Calculated properties

DD-PBE0 on HSE06 geometries run on wurtzite gallium nitride in P6_3mc, Mg_Ga-Mg_Ga complex, charge -1, spin 1/2, about Cs symmetry, nucleus: Mg with 4 N at 2.00 to 2.14 Å, part of the defect, 2.14 Å from the atom with the most spin finished: quadrupole coupling eQVzz/h of ²⁵Mg = 13.7 MHz, net spin on the atom (in its Voronoi cell) = 0.016 electrons
DFT-r2SCAN run on Sn on Ni's site in amorphous Ni50Zr50, mean over sites (remark: not checked against measurements; a learned potential made the glass; only 2 sites gave a value) finished: substitution energy (against bulk Sn and bulk Ni) = 0.34 eV
ωB97X-D3(BJ) run on gas-phase ligand exchange SiCl(CH3)3 + SiCl(CH3)3 → SiCl2(CH3)2 + Si(CH3)4 finished: Si-C distance (reacting bond in the reactant) = 1.86 Å, Si-C Mayer bond order (reacting bond in the reactant) = 1.15, Si-Cl distance (reacting bond in the reactant) = 2.08 Å, Si-Cl Mayer bond order (reacting bond in the reactant) = 1.09, Hirshfeld charge on the Si in the reactant = 0.39 e
DFT-r2SCAN run on orthorhombic hafnium oxide in Pca2_1, Sc_Hf-N_O complex, net charge +3, oxygen site of coordination number 3, defect symmetry C1 finished: mean distance from N to 2 O neighbours (for the defect's N) = 1.361 Å, net spin moment = 1 μB
r²SCAN ΔSCF on r²SCAN+rVV10 geometries run on bare Cu(100), O atom (in CO; bonded to C) of reacted W(CO)6 (split into C5O5W (on Cu) and CO (on Cu)), coverage 0.99 per nm² (remark: its lab check passed, but had no case like this; other products may be lower) finished: core-level O 1s binding energy (from the Fermi level, calibrated to one measured line) = 530.76 eV
DFT-r2SCAN run on a-In–Ga–Zn–O with cation ratio In:Ga:Zn = 2:3:1, O atom (bonded to 2 In and 1 Ga; 2.43 Å from the defect) at interstitial H (charge -1; as H on metal; nearest metals In at 1.8 Å, Ga at 1.9 Å, In at 2.5 Å, Zn at 2.6 Å and In at 3.2 Å) (remark: such values missed their lab check; a learned potential made the glass; usually not the lowest form at this charge) finished: quadrupole coupling C_Q of ¹⁷O = 4.87 MHz, field-gradient asymmetry η = 0.11
r²SCAN+rVV10 run on a-SiO2 terminated by OH at an areal density of 4.1 nm⁻², band of the twist of CH2 bonded to C and N (mixed with the rock of CH3 bonded to C; the lower in wavenumber of 2 such; one mode per cell) at the reacting site before the step O-H* + (O)2Hf(NEtMe)2* → (O)3Hf(NEtMe)* + HNEtMe (earlier: Hf(NEtMe)4 binds at O-H and loses NEtMe as HNEtMe, then the grafted group loses NEtMe as HNEtMe to another O-H), simulation cell of 1.5 nm² (remark: not checked against measurements; one small patch, and a learned potential made the glass) finished: infrared intensity (per cell, field normal to the surface) = 0.4 km/mol
harmonic transition-state theory on r²SCAN+rVV10//rev-vdW-DF2 run on bond scission in SiHF* yielding SiH* + F* on Si-terminated HfSi(210) (axes chosen so that b < c < a) (remark: the same calculation in rev-vdW-DF2 missed its lab check on barriers) finished: log10 of the forward rate constant in s⁻¹ (200 °C) = 11.1, log10 of the forward rate constant in s⁻¹ (300 °C) = 11.5, log10 of the forward rate constant in s⁻¹ (400 °C) = 11.7, log10 of the backward rate constant in s⁻¹ (300 °C, per site at unit coverages) = 9.8
rev-vdW-DF2 run on surface reaction cyclo[CH2CH2CH2CHCH]* -> cyclo[CH2CH2CHCHCH]* + H* on the (110) face of D0₂₃ ZrAl3, Al-terminated finished: C-H distance in the transition state (breaking bond) = 1.52 Å, magnitude of the transition state's imaginary frequency (rigid slab) = 1056 cm-1, net Bader charge on the adsorbate in the transition state = -1.40 e, zero-point correction to the forward barrier = -0.18 eV
optB86b-vdW on r²SCAN geometries run on TiSi in Pnma, dissolved V, rich limits set by the pure elements or spontaneous vacancies, ignoring other compounds (remark: not checked against measurements) finished: equilibrium activation energy of diffusion as an interstitial, from its most stable site (Ti-rich) = 3.94 eV, equilibrium activation energy of diffusion as an interstitial, from its most stable site (Si-rich) = 5.49 eV
ωB97M-V//r²SCAN+rVV10 run on GaMe3 adsorbed on Ge(111), with one H on each top Ge atom, 0.80 intact molecules per nm² (remark: not checked against measurements) finished: adsorption energy (negative if bound) = -0.41 eV
rev-vdW-DF2//r²SCAN+rVV10 run on Si(100)-(2×1), with one H on each dimer atom, reaction Si-H* + WCl5 → Si-WCl4* + HCl (ligand exchange on a hydrogen-ended surface), 1.18 nm² cell (remark: not checked against measurements) finished: adsorption energy before reaction (negative if bound) = -0.81 eV, reaction energy (from the separated reactants to the separated products) = -0.18 eV, reaction energy (from the separated reactants to the adsorbed products, before desorption) = -0.11 eV, desorption energy of the gaseous product = -0.06 eV